{"formula": "hydroxylated monoclinic HfO2(-111) with 2.3×10¹⁴ cm⁻² terminal and 2.3×10¹⁴ cm⁻² bridging OH groups", "case": "reaction O-Hf(NMe2)3* + O3 → O-Hf(NMe2)2(NMeCH2-OOOH)* (oxidant's insertion; following O-H* + Hf(NMe2)4 → O-Hf(NMe2)3* + HNMe2; the grafted Hf is bonded to two O of the surface), in-plane supercell area 1.31 nm²", "xc": "r2SCAN+rVV10", "remark": "an electron probably moves on adsorption; its electronic state is in doubt; the surface has already gained unpaired spins", "zero-point correction to the adsorption energy before reaction [eV]": 0.04}
{"formula": "(2×1)-reconstructed Si(100) carrying one Cl on every dimer atom", "case": "etch step (*Si)SiCl3 + HCl(g) → *SiH + SiCl4(g) (HCl breaking the last Si-Si back bond; once the site has reacted with 2 HCl), 1.18 nm² slab cell", "xc": "r2SCAN+rVV10", "remark": "includes the strain of a crowded layer", "zero-point correction to the adsorption energy before reaction [eV]": 0.02}
{"formula": "low-cristobalite SiO2(101) carrying 4.9 single (Q³) SiOH groups per 100 Å²", "case": "reaction O-SiH2(NEt2)* + H → O-SiH2(NEtCHMe)* + H2 (hydrogen abstraction by a radical; following O-H* + SiH2(NEt2)2 → O-SiH2(NEt2)* + HNEt2; the grafted Si is bonded to one O of the surface), A_cell = 1.63 nm²", "xc": "r2SCAN+rVV10", "remark": "no other adsorption site was searched", "zero-point correction to the adsorption energy before reaction [eV]": 0.01}
{"formula": "4H-SiC(000-1) with single-bilayer steps and hydrogen passivation everywhere but the reaction site", "case": "reaction SiH2Cl2(g) → SiHCl2* + H* (dissociative adsorption; SiHCl2 goes to the C atom and H to the Si atom) at an atom of a step's edge and a top atom bonded to it (bare Si and bare C), in-plane supercell area 2.62 nm²", "xc": "r2SCAN+rVV10", "zero-point correction to the adsorption energy before reaction [eV]": 0.02, "zero-point correction to the reaction energy (from the separated reactants to the product) [eV]": 0.07}
{"formula": "(0001) surface of β-Si3N4 covered by 6.0 NH2 and 6.0 NH per nm²", "case": "reaction N-TaCl4* + NH3 → N-TaCl3(NH2)* + HCl (co-reactant's ligand exchange; following N-H* + TaCl5 → N-TaCl4* + HCl; the grafted Ta is bonded to one N of the surface; one surface proton has also moved), in-plane supercell area 1.50 nm²", "xc": "r2SCAN+rVV10", "zero-point correction to the adsorption energy before reaction [eV]": 0.11}